Simulation summary

We ran DFT-r2SCAN on a neutral vacancy on the O sublattice (VO) in huntite CaMg3(CO3)4 (at (0.01, 0.21, 0.18), Wyckoff 18f, μ_O at the O-rich limit) and found that its formation energy before relaxation is 5.38 eV and its net moment change is 0.0 Bohr magnetons. We ran DFT-r2SCAN on a neutral vacancy on the Ru sublattice (VRu) in orthorhombic Ru2Si3 (Ru-rich chemical potential, lattice site 4c, frac. coords. [0, 0.04, 0.25]) and found that its formation energy before relaxation is 4.32 eV and its net moment change is 0.0 Bohr magnetons. We ran DFT-r2SCAN on a neutral vacancy on the S sublattice (VS) in Y4CS (space group P2/m, monoclinic) (μ_S at the S-rich limit) and found that its formation energy before relaxation is 5.08 eV and its net moment change is 0.0 Bohr magnetons. When a neutral Sr vacancy in SrZn11 (space group I41/amd) (Sr-rich) is calculated with DFT-r2SCAN, the formation energy before relaxation is 3.17 eV. When a neutral vacancy on the Ti sublattice (v_{Ti}) in Ti7VN8 (space group Fm-3m, cubic) (4a site (0, 0, 0), Ti-rich conditions) is calculated with DFT-r2SCAN, the formation energy before relaxation is 3.89 eV and the net moment change is 1.2 Bohr magnetons. When a neutral vacancy on the Ag sublattice (VAg) in BaAgAs (space group P6_3/mmc, hexagonal) (μ_Ag at the Ag-rich limit) is calculated with r2SCAN+rVV10, the formation energy before relaxation is 0.39 eV. We ran DFT-r2SCAN on a neutral vacancy on the Al sublattice (VAl) in CaCu4Al8 (space group I4/mmm, tetragonal) (8j, frac. coords. 0.28 0.5 0, μ_Al at the Al-rich limit) and found that its formation energy before relaxation is 1.01 eV and its net moment change is 0.0 Bohr magnetons. We ran DFT-r2SCAN on a neutral vacancy on the Zn sublattice (VZn) in ZnGaAlO4 (space group Imma, orthorhombic) (μ_Zn at the Zn-rich limit) and found that its formation energy before relaxation is 7.68 eV and its net moment change is 2 Bohr magnetons. We ran r2SCAN+rVV10 on a neutral vacancy on the S sublattice (VS) in HfS2 (space group P6_3/mmc, hexagonal) (μ_S at the S-rich limit) (remark: Another defect let the crystal relax to a form that is 11 meV per atom lower, so the crystal is unstable at 0 K, and these numbers are for the undistorted form) and found that its formation energy before relaxation is 4.59 eV and its net moment change is 0.0 Bohr magnetons. When a neutral vacancy on the Sc sublattice (VSc) in Sc2ZrN2 (space group Immm, orthorhombic) (μ_Sc at the Sc-rich limit) is calculated with DFT-r2SCAN, the formation energy before relaxation is 4.36 eV and the net moment change is 0.0 Bohr magnetons. We ran DFT-r2SCAN on a neutral vacancy on the Sr sublattice (VSr) in Sr2ZnO3 (space group Pnma, orthorhombic) (Sr-rich chemical potential, lattice site 4c, frac. coords. [0.22, 0.25, 0.95]) and found that its formation energy before relaxation is 9.50 eV and its net moment change is 2 Bohr magnetons. We ran DFT-r2SCAN on a neutral Ti vacancy in Ti4C3O (space group Cmmm) (site 4g at 0.26 0 0, Ti-rich) and found that its formation energy before relaxation is 5.64 eV and its net moment change is 0.0 Bohr magnetons. We ran DFT-r2SCAN on a neutral vacancy on the Al sublattice (VAl) in B2 ScAl (μ_Al at the Al-rich limit) and found that its formation energy before relaxation is 1.76 eV and its net moment change is 0.0 Bohr magnetons. We ran DFT-r2SCAN on a neutral vacancy on the Ge sublattice (VGe) in TiMnGe (space group P-62m, hexagonal) (1a site (0, 0, 0), Ge-rich conditions) and found that its formation energy before relaxation is 2.98 eV and its net moment change is -0.3 Bohr magnetons. We ran DFT-r2SCAN on a neutral vacancy on the P sublattice (VP) in Zn4P6ON12 (space group I-43m, cubic) (μ_P at the P-rich limit) and found that its formation energy before relaxation is 13.21 eV and its net moment change is 1 Bohr magnetons. We ran DFT-r2SCAN on a neutral vacancy on the Ca sublattice (VCa) in CaPdF4 (space group I4/mcm, tetragonal) (μ_Ca at the Ca-rich limit) and found that its formation energy before relaxation is 11.18 eV and its net moment change is 2 Bohr magnetons. We ran r2SCAN+rVV10 on a neutral vacancy on the Te sublattice (VTe) in sphalerite ZnTe (μ_Te at the Te-rich limit) and found that its formation energy before relaxation is 4.44 eV and its net moment change is 0.0 Bohr magnetons. We ran DFT-r2SCAN on a neutral Mg vacancy in BaMgRhIn3 (space group Pmma) (Mg-rich) and found that its formation energy before relaxation is 1.95 eV and its net moment change is 0.0 Bohr magnetons. We ran DFT-r2SCAN on a neutral vacancy on the O sublattice (VO) in Cu3Ta7O19 (space group P6_3/m, hexagonal) (4e site (0, 0, 0.16), under O-rich conditions) and found that its formation energy before relaxation is 5.61 eV and its net moment change is 0.0 Bohr magnetons. We ran DFT-r2SCAN on a neutral vacancy on the Ba sublattice (VBa) in BaPd2As2 (space group P4/mmm, tetragonal) (μ_Ba at the Ba-rich limit) and found that its formation energy before relaxation is 4.44 eV and its net moment change is 0.0 Bohr magnetons. When a neutral vacancy on the Cr sublattice (VCr) in Cu3Au-type CrPt3 (μ_Cr at the Cr-rich limit) is calculated with DFT-r2SCAN, the formation energy before relaxation is 1.90 eV and the net moment change is 3.8 Bohr magnetons. When a neutral Zr vacancy in α-Zr (space group P63/mmc) (Zr-rich) is calculated with DFT-r2SCAN, the formation energy before relaxation is 2.37 eV and the net moment change is 0.0 Bohr magnetons. We ran DFT-r2SCAN on a neutral vacancy on the F sublattice (VF) in SrY2F8 (space group C2/m, monoclinic) (8j, frac. coords. 0.19 0.14 0.57, μ_F at the F-rich limit) and found that its formation energy before relaxation is 6.90 eV and its net moment change is 1 Bohr magnetons. We ran r2SCAN+rVV10 on a neutral vacancy on the Se sublattice (VSe) in MgHg2Se2S (space group Cmc2_1, orthorhombic) (μ_Se at the Se-rich limit) and found that its formation energy before relaxation is 2.95 eV and its net moment change is 0.0 Bohr magnetons. We ran DFT-r2SCAN on a neutral Pd vacancy in Pd2Zn (space group Pnma) (site 4c at 0.04 0.25 0.22, Pd-rich) and found that its formation energy before relaxation is 1.40 eV and its net moment change is 0.0 Bohr magnetons. We ran r2SCAN+rVV10 on a neutral vacancy on the Te sublattice (VTe) in Mg3TeSe2 (space group Cc, monoclinic) (μ_Te at the Te-rich limit) and found that its formation energy before relaxation is 4.48 eV and its net moment change is 0.0 Bohr magnetons. We ran r2SCAN+rVV10 on a neutral I vacancy in Gd7RuI12 (space group R-3) (site 18f at 0.05 0.19 0.84, I-rich) and found that its formation energy before relaxation is 3.44 eV and its net moment change is 1 Bohr magnetons. We ran DFT-r2SCAN on a neutral vacancy on the Cd sublattice (VCd) in Mg3CdO4 (space group Pmn2_1, orthorhombic) (μ_Cd at the Cd-rich limit) and found that its formation energy before relaxation is 6.28 eV and its net moment change is 2 Bohr magnetons. When a neutral vacancy on the O sublattice (VO) in Bi2GeO5 (space group Cmc2_1, orthorhombic) (8b lattice site, (x, y, z) = (0.1, 0.17, 0.41), O-rich chemical potential limit) is calculated with DFT-r2SCAN, the formation energy before relaxation is 3.81 eV and the net moment change is 0.0 Bohr magnetons. When a neutral vacancy on the W sublattice (VW) in W3MoS8 (space group P-6m2, hexagonal) (1a site (0, 0, 0), W-rich conditions) is calculated with r2SCAN+rVV10, the formation energy before relaxation is 7.06 eV and the net moment change is 0.0 Bohr magnetons. We ran DFT-r2SCAN on a neutral Si vacancy in Ni3Si (space group Pm-3m) (Si-rich) and found that its formation energy before relaxation is 3.57 eV. When a neutral Ga vacancy in chalcopyrite CuGaS2 (space group I-42d) (Ga-rich) is calculated with DFT-r2SCAN, the formation energy before relaxation is 3.80 eV.